CaY₆Te₈ (space group Fm3̄m, no. 225) by r2SCAN+rVV10 -> enthalpy of formation -1.7 eV/atom
LiAg₃Pt₂O₆ (space group C2/m, no. 12) by HSE06 -> enthalpy of formation -0.6 eV/atom